First-principles data

the reaction H2* → 2 H* on Al-terminated θ-CuAl2(001) precovered with 21.9 H per nm², 1.46 nm² cell by optB88-vdW//rev-vdW-DF2 (remark: not checked against measurements; a stray imaginary mode, so a lower structure may lie near; the surface itself rearranges) → reaction energy E_rxn, non-interacting separate adsorbates 0.67 eV
amorphous Ga-Zn mixed oxide with a molar Ga-to-Zn ratio of 1:2, O atom (bonded to 1 Ga and 2 Zn; 2.45 Å from the defect) at interstitial H (charge -1; as a hydroxyl; nearest metals Zn at 2.2 Å, Zn at 2.4 Å, Zn at 2.4 Å, Zn at 2.4 Å and Zn at 2.7 Å) by r²SCAN (remark: such values missed their lab check; a learned potential made the glass; metals trap two of the electrons, and in HSE06 such forms are almost never as stable as charge +1; includes a lasting rearrangement of the glass) → ¹⁷O C_Q 4.22 MHz, EFG tensor asymmetry 0.48
rearranged form of amorphous Si3N4 with F and NH, one impact of a neutral 25 eV H atom, incident along the normal, aimed at a point 0.1 Å from the highest Si atom, on a line that passes 0.69 Å from F 0.6 Å above the top and 0.10 Å from Si 0.8 Å below the top, slab at 0 K, at the moment of the greatest force on the projectile by r²SCAN (remark: not checked against measurements; one trajectory, not a mean; a learned potential made the glass) → potential energy change ΔE_pot from the resting slab and far-off projectile 19.51 eV
reduced-density amorphous InGaZnO4 (ρ = 5.53 g cm⁻³), In atom (with a share of the trapped electrons; neighbours O at 2.11, 2.13, 2.38 and 2.56 Å; nearest metal In at 2.81 Å; 1.45 Å from the defect) at an O vacancy with one H 2.2 Å away (charge -1; as H on metal; the missing O was bonded to 2 In and 1 Ga; the metals nearest to the vacant site are In at 1.4 Å, In at 1.9 Å, Ga at 2.9 Å, Zn at 3.0 Å and Ga at 3.1 Å) by LAK ΔSCF on r2SCAN geometries (remark: not checked against measurements; a learned potential made the glass; it may ionize in a larger cell; metals trap two of the electrons, and in HSE06 such forms are almost never as stable as charge +1; without the cell's charged background, about 0.2 eV higher per unit of positive charge) → In 3d core-level binding energy shift relative to the In average in the defect-free film -0.60 eV
tetragonal ordered In0.5Al0.5P (#115), vanadium substitutional on In by r2SCAN with HSE06 band edges (remark: this method missed its lab check) → maximum stable charge state 1 e, minimum stable charge state -1 e
zinc-blende gallium(III) arsenide (#216), Si substitutional on As complexed with an O substitutional on As, charge -1, spin 1/2, about C1 symmetry, nucleus: Ga with 4 As at 2.45 to 2.46 Å, 4.05 Å from the atom with the most spin, the higher in isotropic coupling's size of 2 such by HSE (remark: this charge is never the stable one; the isotropic part lacks core polarization) → principal value of A(⁶⁹Ga) closest to zero 137 MHz, middle principal value of A(⁶⁹Ga) by magnitude 139 MHz, largest-magnitude principal value of the ⁶⁹Ga hyperfine tensor 156 MHz
reaction CH3OH* → CH3* + OH* on Ir(111) precovered with 1.9 (MeCp) per nm², 1.61 nm² cell by rev-vdW-DF2 (remark: this method missed its lab check on clean surfaces' barriers) → barrier height from the adsorbed reactant to the transition state 1.90 eV, reverse activation energy relative to the separately adsorbed products 2.17 eV, transition-state energy referenced to the vapour-phase reactant 1.36 eV
rutile stannic oxide, C substitutional on O, net spin 1 μB at charge +3 and 0 μB at charge +2 by DD-r2SCAN (remark: it has rearranged away from the named sites; the same atoms are lower as another defect; such values missed their lab check) → Franck–Condon energy E_FC in final charge state +3, from the ground-state geometry of initial charge state +2 2.29 eV
O vacancy with added H near the amorphous SiO2/amorphous InGaZnO4 interface, 1.5 Å into the amorphous SiO2 from interface 2 by HISS (remark: one site in one model; includes a wider rearrangement of the stack; an unsure charge correction; the passivant doesn't stay bonded at the defect; not checked against measurements) → passivation reaction energy referenced to H2 molecules, with the Fermi level at mid-gap of amorphous InGaZnO4 (negative = exothermic) -2.20 eV
interstitial H in amorphous In-Ga-Zn oxide (In:Ga:Zn = 1:1:4), 156-atom sample no. 6 by HSE06 + transition-state theory with r2SCAN prefactors (remark: a learned potential made the glass; the activation energy is too high, to judge by measurements) → log10 of the Arrhenius prefactor of the diffusivity in cm²/s for charge +1 between 100 and 400 °C -0.9
hexagonal tungsten carbide (#187), single additional Ge atom, having taken the site of one C, which it pushed off by r²SCAN → q_Bader(Ge) -0.17 e, atomic magnetic moment of germanium 0 Bohr magnetons, defect relaxation volume 15.4 Å3, d_min(Ge-C) 1.99 Å, d_min(Ge-W) 2.28 Å
adsorbed Si monomer on ML 1T-SnS2 by rev-vdW-DF2 (remark: not checked against measurements) → adsorption energy relative to the free atom (negative = bound) -3.254 eV